DFT results

HSE06-D3(BJ) on r2SCAN+rVV10 geometries gives a bilayer of α-In2Se3-type Al2Se3 (fourfold side down) midway between AbBcA BaAcB and AbBcA CbBaC stacking (sites lettered from the bottom, anions in capitals) (remark: not checked against measurements; sensitive to the layer spacing, which this method didn't relax) a total energy minus that of the AbBcA BaAcB stacking of 24.19 meV per unit cell.